Simulation summary

Zr2SbP in P63/mmc by DFT (LDA) → calculated energy gap 0.00 eV
tin selenide in Fmm2, 2 GPa by hybrid DFT (HSE06) → calculated energy gap 0.00 eV; vs measured: SnSe (Pnma) at ambient pressure: band gap = 0.9 eV (approximate)
ordered CuS$_{0.5}$Te$_{0.5}$ in P$\bar{4}$m2, biaxially strained by +0.8% in the (100) plane by hybrid DFT (HSE06) → calculated energy gap 0.00 eV
ordered In$_{0.25}$Ga$_{0.75}$P$_{0.5}$Sb$_{0.5}$ in P$\bar{4}$m2 by DFT (PBEsol) → calculated energy gap 0.00 eV
Ag$_2$CoSnS$_4$ (silver cobalt tin sulfide) in I$\bar{4}$2m, biaxially strained by -0.8% in the (100) plane by hybrid DFT (HSE06) → calculated energy gap 1.55 eV
SrLaAg$_2$Si$_2$ (strontium lanthanum silver silicide) in P$\bar{3}$m1 by DFT (r2SCAN) → calculated energy gap 0.00 eV
anatase-type zirconia by DD-r2SCANH → calculated energy gap 6.66 eV; vs measured: ZrO2 (phase not stated): band gap = 5.8 eV
ordered Cd$_{0.25}$Zn$_{0.75}$S$_{0.75}$Te$_{0.25}$ in P3m1, under uniaxial strain of +0.75% in the [1$\bar{1}$00] direction by hybrid DFT (HSE06) → calculated energy gap 1.11 eV
CrB$_3$ (chromium boride) in R$\bar{3}$m by r2SCAN+rVV10 → calculated energy gap 0.00 eV
LiInSSe in I2$_1$2$_1$2$_1$, under uniaxial strain of -1.5% in the [100] direction by HISS → calculated energy gap 3.28 eV
Sr$_2$SF$_2$ in P$\bar{3}$m1 by TASK → calculated energy gap 5.58 eV
Rb2HgZnF6 in Fm-3m by DD-RSH-CAM → calculated energy gap 6.87 eV